compound  symmetry  method  highest polar longitudinal frequency [cm-1]
LaO6SbTi  P-31c, no. 163  r²SCAN  714